{"formula": "Sc2V3O8(1 0 0)", "sg": "C2/m", "case": "9.9 Å film", "xc": "HSE06", "computed band gap [eV]": 1.50}